Relaxed structures from a DFT study of Hf on Al's site next to a vacancy of Al in AlN (P63mc)

They can include metastable forms, forms that only their symmetry keeps from distorting, and reference structures, such as a clean host or a free molecule. Many lattices were held, and may come from another functional. Learned potentials proposed many of the starting structures, and made any amorphous part.

A supercell with the defect (78 Al, 1 Hf and 80 N atoms, charge +1, net moment 3 μB), relaxed in HSE06:
159
Lattice="-12.4285 0 0 6.2142 -5.3817 9.9579 -1.5536 13.4542 0" pbc="T T T"
Al -12.482 1.82 0.037
Al -9.27 1.822 0.03
Al -3.115 1.804 0.003
Al -10.876 4.475 0.002
Al -7.754 4.489 0.002
Al -4.658 4.492 0.002
Al -1.567 4.486 0.003
Al -6.21 7.176 0
Al -3.115 7.165 0.004
Al -1.552 9.806 0.03
Al -4.658 9.867 0.002
Al -3.145 12.591 0.034
N -4.637 -0.889 1.895
N -1.587 -0.884 1.911
N -7.634 -0.8 1.854
N -9.313 1.794 1.913
N -6.188 1.825 1.897
N -3.108 1.8 1.902
N -0.03 1.825 1.913
N -10.877 4.473 1.901
N -7.76 4.477 1.904
N -4.655 4.497 1.903
N -1.566 4.483 1.903
N -9.309 7.136 1.898
N -0.017 7.133 1.898
N -6.214 7.176 1.904
N -3.111 7.177 1.905
N -10.891 9.695 1.853
N -7.779 9.871 1.9
N -4.664 9.868 1.905
N -1.552 9.858 1.915
N -11 -0.823 1.951
Hf -10.898 11.671 2.362
Al -10.911 0.941 2.486
Al -4.651 0.904 2.492
Al -1.564 0.907 2.508
Al -7.728 0.966 2.506
Al -9.321 3.596 2.495
Al -6.198 3.605 2.494
Al -3.111 3.589 2.496
Al -0.012 3.606 2.501
Al -10.877 6.261 2.488
Al -7.755 6.263 2.494
Al -4.66 6.283 2.496
Al -1.571 6.263 2.497
Al -9.295 8.908 2.489
Al -0.04 8.898 2.505
Al -6.214 8.966 2.489
Al -3.117 8.965 2.497
Al -7.709 11.666 2.494
Al -4.664 11.66 2.5
Al -1.604 11.671 2.485
N -9.319 -1.796 4.43
N -6.214 -1.79 4.385
N -3.113 -1.792 4.393
N -0.017 -1.798 4.395
N -7.765 0.902 4.394
N -4.662 0.895 4.391
N -1.555 0.899 4.401
N 1.549 0.917 4.396
N -9.322 3.59 4.39
N -6.21 3.588 4.394
N -3.109 3.587 4.397
N -0.003 3.596 4.397
N -7.762 6.278 4.398
N -4.66 6.279 4.401
N -1.558 6.278 4.397
N 1.553 6.276 4.386
N -9.325 8.967 4.379
N -6.218 8.968 4.394
N -3.108 8.968 4.393
N -0.002 8.964 4.393
Al -7.748 -0.884 5.004
Al -4.658 -0.895 4.988
Al -1.562 -0.896 4.987
Al 1.523 -0.878 4.977
Al -9.325 1.8 4.984
Al -6.207 1.795 4.985
Al -3.109 1.791 4.983
Al -0.005 1.804 4.988
Al -7.768 4.478 4.971
Al -4.659 4.483 4.983
Al -1.556 4.483 4.983
Al 1.553 4.484 4.983
Al -9.325 7.17 4.971
Al -6.211 7.174 4.978
Al -3.106 7.176 4.982
Al 0 7.166 4.982
Al 1.552 9.84 5.003
Al -7.774 9.868 4.97
Al -4.66 9.87 4.971
Al -1.557 9.868 4.981
N -6.223 -3.588 6.863
N -3.103 -3.585 6.864
N 0.007 -3.585 6.877
N 3.108 -3.592 6.887
N -7.767 -0.898 6.886
N -4.663 -0.904 6.885
N -1.555 -0.899 6.883
N 1.551 -0.892 6.875
N -6.214 1.784 6.88
N -3.109 1.784 6.88
N -0.001 1.797 6.885
N 3.108 1.793 6.881
N -7.768 4.476 6.865
N -4.662 4.479 6.889
N -1.552 4.482 6.881
N 1.557 4.485 6.883
N -9.322 7.181 6.864
N -6.205 7.172 6.906
N -3.104 7.179 6.888
N 0.007 7.176 6.877
Al -7.769 6.274 7.419
Al -6.215 8.975 7.42
Al -3.103 8.984 7.45
Al -6.216 -1.798 7.473
Al -3.105 -1.794 7.469
Al 0.002 -1.789 7.465
Al 3.101 -1.791 7.465
Al -7.772 0.896 7.471
Al -4.66 0.89 7.47
Al -1.55 0.894 7.468
Al 1.553 0.9 7.469
Al -6.224 3.576 7.451
Al -3.099 3.575 7.454
Al 0.004 3.588 7.472
Al 3.108 3.586 7.469
Al -4.653 6.274 7.455
Al -1.542 6.275 7.452
Al 1.56 6.279 7.465
Al 0 8.968 7.469
Al 3.109 8.968 7.469
N -4.661 -4.231 9.296
N 4.451 6.152 9.296
N -1.537 -4.453 9.351
N 1.556 -4.484 9.369
N 4.654 -4.479 9.371
N -6.225 -1.784 9.37
N -3.097 -1.783 9.372
N 0.008 -1.784 9.365
N 3.102 -1.792 9.366
N -4.66 0.888 9.372
N -1.542 0.892 9.367
N 1.552 0.898 9.369
N 4.649 0.89 9.368
N -6.233 3.554 9.353
N -3.084 3.554 9.355
N 0.004 3.589 9.374
N 3.102 3.575 9.372
N -4.435 6.146 9.374
N -1.521 6.272 9.352
N 1.555 6.278 9.364
Al -4.665 4.351 9.928
Al -3 7.245 9.929
Al 0.023 -3.564 9.956
Al -6.224 1.758 9.957
Al -3.095 1.761 9.956
Al -1.548 4.479 9.95
Al 0.02 7.181 9.956

A supercell with the defect (78 Al, 1 Hf and 80 N atoms, charge +1, net moment 1 μB), relaxed in HSE06:
159
Lattice="-12.4285 0 0 6.2142 -5.3817 9.9579 -1.5536 13.4542 0" pbc="T T T"
Al -12.481 1.821 0.037
Al -9.27 1.822 0.03
Al -3.114 1.804 0.001
Al -10.876 4.476 0.001
Al -7.754 4.489 0
Al -4.658 4.492 0
Al -1.566 4.487 0.002
Al -3.114 7.166 0.002
Al -1.552 9.805 0.029
Al -4.658 9.867 0
Al -3.146 12.592 0.033
N -4.636 -0.889 1.893
N -1.584 -0.884 1.909
N -7.634 -0.799 1.853
N -9.313 1.793 1.912
N -6.187 1.825 1.895
N -3.107 1.8 1.9
N -0.028 1.824 1.913
N -10.876 4.474 1.899
N -7.76 4.477 1.903
N -4.654 4.497 1.901
N -1.565 4.483 1.901
N -9.309 7.137 1.897
N -0.016 7.134 1.896
N -6.214 7.176 1.903
N -3.11 7.177 1.903
N -10.892 9.696 1.852
N -7.78 9.872 1.898
N -4.663 9.869 1.903
N -1.551 9.859 1.913
N -10.994 -0.824 1.96
Hf -10.898 11.673 2.37
Al -10.91 0.937 2.489
Al -4.651 0.904 2.49
Al -1.562 0.906 2.507
Al -7.728 0.966 2.506
Al -9.321 3.595 2.494
Al -6.198 3.605 2.492
Al -3.11 3.589 2.493
Al -0.011 3.605 2.499
Al -10.876 6.261 2.486
Al -7.755 6.264 2.492
Al -4.659 6.284 2.493
Al -1.57 6.263 2.494
Al -9.296 8.909 2.487
Al -0.039 8.899 2.504
Al -6.214 8.967 2.487
Al -3.116 8.966 2.495
Al -7.709 11.667 2.493
Al -4.662 11.66 2.499
Al -1.598 11.674 2.487
N -9.318 -1.796 4.437
N -6.214 -1.789 4.383
N -3.113 -1.792 4.392
N -0.018 -1.799 4.397
N -7.765 0.902 4.394
N -4.661 0.895 4.389
N -1.554 0.899 4.4
N 1.549 0.92 4.399
N -9.322 3.591 4.388
N -6.209 3.587 4.391
N -3.108 3.586 4.395
N -0.002 3.596 4.396
N -7.762 6.278 4.396
N -4.66 6.28 4.399
N -1.557 6.278 4.395
N 1.553 6.277 4.384
N -9.325 8.967 4.377
N -6.218 8.969 4.392
N -3.108 8.968 4.391
N -0.001 8.964 4.392
Al -7.747 -0.883 5.005
Al -4.658 -0.895 4.986
Al -1.561 -0.896 4.987
Al 1.523 -0.877 4.976
Al -9.325 1.801 4.984
Al -6.206 1.795 4.983
Al -3.108 1.791 4.981
Al -0.005 1.804 4.987
Al -7.767 4.477 4.968
Al -4.658 4.482 4.979
Al -1.555 4.483 4.981
Al 1.554 4.484 4.981
Al -9.325 7.17 4.968
Al -6.21 7.174 4.975
Al -3.105 7.177 4.978
Al 0.001 7.166 4.98
Al 1.553 9.84 5.004
Al -7.774 9.868 4.968
Al -4.659 9.871 4.968
Al -1.557 9.868 4.98
N -6.223 -3.587 6.861
N -3.103 -3.585 6.862
N 0.007 -3.586 6.877
N 3.108 -3.592 6.888
N -7.766 -0.898 6.887
N -4.662 -0.904 6.883
N -1.555 -0.898 6.883
N 1.551 -0.892 6.875
N -6.213 1.784 6.878
N -3.108 1.784 6.878
N -0.001 1.797 6.885
N 3.109 1.794 6.881
N -7.767 4.475 6.861
N -4.661 4.477 6.884
N -1.552 4.482 6.879
N 1.557 4.485 6.881
N -9.322 7.181 6.861
N -6.205 7.171 6.904
N -3.102 7.18 6.884
N 0.007 7.176 6.875
Al -6.223 3.576 7.449
Al -7.77 6.273 7.412
Al -4.651 6.273 7.445
Al -6.214 8.976 7.415
Al -3.103 8.984 7.448
Al -6.215 -1.798 7.472
Al -3.105 -1.794 7.468
Al 0.002 -1.789 7.464
Al 3.102 -1.79 7.463
Al -7.771 0.897 7.47
Al -4.66 0.89 7.469
Al -1.55 0.895 7.467
Al 1.553 0.9 7.467
Al -3.098 3.575 7.452
Al 0.004 3.588 7.47
Al 3.108 3.586 7.467
Al -1.541 6.275 7.45
Al 1.56 6.279 7.462
Al 0 8.967 7.468
Al 3.11 8.968 7.468
N -1.537 -4.453 9.349
N -4.661 -4.23 9.292
N -6.232 3.555 9.35
N 4.448 6.15 9.289
N 1.556 -4.484 9.368
N 4.655 -4.479 9.37
N -6.224 -1.784 9.369
N -3.097 -1.783 9.37
N 0.008 -1.784 9.364
N 3.102 -1.792 9.364
N -4.66 0.889 9.37
N -1.542 0.892 9.366
N 1.552 0.899 9.368
N 4.65 0.891 9.367
N -3.084 3.555 9.353
N 0.004 3.589 9.372
N 3.102 3.576 9.37
N -4.43 6.143 9.364
N -1.521 6.272 9.35
N 1.556 6.278 9.362
Al -4.665 4.351 9.928
Al -1.548 4.48 9.949
Al -2.999 7.246 9.929
Al 0.023 -3.564 9.954
Al -6.223 1.759 9.955
Al -3.095 1.761 9.954
Al 0.004 1.794 9.956
Al 0.02 7.181 9.955
